Computed values

MgBa2O3 (C2/c, no. 15) / r²SCAN+U ΔSCF, scaled to measurement / position of the lowest-energy 4f-5d absorption band of trivalent cerium 3.04 eV / 5d-to-4f radiative transition energy of trivalent cerium 2.35 eV
AgHoSe2 (P212121, no. 19) / HSE06 (remark: 4f levels left out) / calculated electronic band gap 1.95 eV